Simulation summary

When a niobium interstitial (Nb_{i}) in hexagonal dipalladium silicide (Pd2Si) (space group P-62m, no. 189) is calculated with r2SCAN, the net Bader charge of niobium is 1.22 e, the Nb site moment, m(Nb) is 0 μ_B, the relaxation volume is 21.0 Å³, the shortest Nb-Pd interatomic distance is 2.53 Å and the shortest Nb-Si interatomic distance is 2.57 Å.